{"formula": "Li2Nb4O11 (31-3)", "sg": "#15", "xc": "r²SCAN", "surface energy γ [J m-2]": 0.91}
{"formula": "orthorhombic iridium monosilicide (011)", "xc": "r²SCAN", "remark": "on (011), with the saddle 0.53 eV below the gas", "ΔE‡_diss from H2O(g) (r²SCAN) [eV]": 0.00}
{"formula": "(CH4)(S8)", "sg": "#44", "xc": "r2SCAN+rVV10", "mass density [g/cm³]": 1.70, "signed distance to the hull of all other phases (positive above) [meV atom⁻¹]": 22, "cohesive energy [eV atom⁻¹]": 3.28}
{"formula": "HfZrBeGe3Se", "sg": "Cmcm", "xc": "r²SCAN", "mass density [g/cm³]": 7.77, "signed distance to the hull of all other phases (positive above) [meV atom⁻¹]": 284, "cohesive energy [eV atom⁻¹]": 4.76, "DOS at E_F [per eV per atom]": 0.23}
{"formula": "CsNaBiS2", "sg": "Pc", "xc": "r2SCAN+rVV10", "mass density [g/cm³]": 4.36, "signed distance to the hull of all other phases (positive above) [meV atom⁻¹]": 78, "cohesive energy [eV atom⁻¹]": 3.08}
{"formula": "Rb2CuVS4", "sg": "#70", "xc": "r2SCAN+rVV10", "magnetic moment per atom [μB per atom]": 0.00}
{"formula": "GdNi7O12 (211)", "sg": "#204", "xc": "r²SCAN", "surface energy γ [J m-2]": 1.52}
{"formula": "Pt3Sb2", "sg": "Ibam", "case": "no spin", "xc": "r²SCAN", "enthalpy of formation [eV atom⁻¹]": -0.38}
{"formula": "ScAuGe", "sg": "#216", "case": "elements: metals", "xc": "r²SCAN", "minimum anti-site pair energy [eV]": 2.23}
{"formula": "2H delafossite copper(I) aluminate", "xc": "HSE", "calculated E_g [eV]": 3.50}
{"formula": "Ac2HfS5", "sg": "Pnma", "case": "(001) surface", "xc": "r²SCAN", "VBM depth below vacuum [eV]": 6.22}
{"formula": "In7GeCAs7S32", "sg": "#1", "case": "without spin polarization", "xc": "r2SCAN+rVV10", "cohesive energy [eV atom⁻¹]": 3.37}